Simulation summary

KLiF2 (P4/nmm); r2SCAN0; formation energy -3.10 eV atom⁻¹
Pb(PF6)2 (P-4m2); r2SCAN+rVV10; formation energy -2.79 eV atom⁻¹
AlPt2Mn2 (I4/mmm, no. 139); r2SCAN meta-GGA; formation energy -0.74 eV atom⁻¹
GaCuBr4 (P-42c, no. 112); HSE06+D3; formation energy -0.77 eV atom⁻¹